[DFT (PBE)] AuSn3 [P4/mmm] (remark: doubtful): DOS within ~0.2 eV of EF = 0.572 states/eV per atom, mean magnitude of the group velocity on the Fermi surface = 8.050 10⁵ m/s
[r2SCAN meta-GGA] aluminum tantalum oxide AlTaO4 [P1]: relative energy vs. Cmc21 ordering = -140.5 meV atom⁻¹